Computed values

With transition-state theory on r2SCAN+rVV10, we obtain for MoO2Cl2 adsorbed on a full inhibitor layer of ethanol (bound by EtOH → C2H5O* + ½ H2; 6.7 per nm²), less one molecule per cell, on clean (110) surface of tungsten (1.48 nm² cell) (remark: not checked against measurements; it binds more strongly between the inhibitors; the adsorbed precursor is ionized, so this holds only at about one per cell; the reference layer relaxed to a lower form; with estimated vibrations) an Ea(molecular desorption, 400 °C) in the Arrhenius rate law of 0.78 eV, a lg(A/s⁻¹) for desorption of the undissociated molecule, T = 400 °C of 16.4, a log10[k_des,mol (s⁻¹)] at 250 °C of 8.9, a log10[k_des,mol (s⁻¹)] at 400 °C of 10.6 and a log10[k_des,mol (s⁻¹)] at 550 °C of 11.6.
Calculations on bis(ethylcyclopentadienyl)ruthenium adsorbed on a full inhibitor layer of (diethylamino)trimethylsilane (bound by SiMe3(NEt2) → SiC7H18N* + ½ H2; 1.9 per nm²), less one molecule per cell, on clean (0001) surface of ruthenium (1.57 nm² cell) with transition-state theory on optB88-vdW//r2SCAN+rVV10 (remark: not checked against measurements; the inhibitors move aside, over an unknown barrier; with estimated vibrations) yield an Ea(molecular desorption, 250 °C) in the Arrhenius rate law of 2.58 eV, a log10[k_des,mol (s⁻¹)] at 150 °C of -12.3, a log10[k_des,mol (s⁻¹)] at 250 °C of -6.4 and a log10[k_des,mol (s⁻¹)] at 350 °C of -2.4.
With transition-state theory on ωB97M-V//r2SCAN+rVV10, we obtain for HfCl4 adsorbed on a full inhibitor layer of 1,2-ethanedithiol (bound by ethanedithiol + OH* → C2H5S2* + H2O; 3.3 per nm²) on a-HfO2 (6.7 OH/nm²) (1.19 nm² cell) (remark: not checked against measurements; one patch of a glass that a learned potential made; with estimated vibrations) an Ea(molecular desorption, 250 °C) in the Arrhenius rate law of 1.25 eV, a log10[k_des,mol (s⁻¹)] at 150 °C of 3.3, a log10[k_des,mol (s⁻¹)] at 250 °C of 6.2 and a log10[k_des,mol (s⁻¹)] at 350 °C of 8.1.
With transition-state theory on optB88-vdW//r2SCAN+rVV10, we obtain for bis(acetylacetonato)dioxomolybdenum adsorbed on clean (100)-oriented TiN surface (1.78 nm² cell) (remark: not checked against measurements; crowded by its periodic images; the adsorbed molecule has a nearly broken bond) an Ea(molecular desorption, 250 °C) in the Arrhenius rate law of 5.01 eV, a log10[k_des,mol (s⁻¹)] at 150 °C of -37.9, a log10[k_des,mol (s⁻¹)] at 250 °C of -26.5, a log10[k_des,mol (s⁻¹)] at 350 °C of -18.7 and a log10[k_des,mol (s⁻¹)] at 450 °C of -13.2.
Calculations on tricarbonyl(trimethylenemethane)ruthenium adsorbed on a full inhibitor layer of (dimethylamino)dimethyl(octyl)silane (bound by SiMe2(nOct)(NMe2) + H* → SiC10H23* + C2H7N; 2.8 per nm²) on amorphous SiO2 with 4.1 OH per nm² (1.45 nm² cell) with transition-state theory on rev-vdW-DF2//r2SCAN+rVV10 (remark: not checked against measurements; one patch of a glass that a learned potential made; the slab has a lower form; with estimated vibrations) yield an Ea(molecular desorption, 250 °C) in the Arrhenius rate law of 0.58 eV, a log10[k_des,mol (s⁻¹)] at 150 °C of 10.6, a log10[k_des,mol (s⁻¹)] at 250 °C of 12.0 and a log10[k_des,mol (s⁻¹)] at 350 °C of 12.9.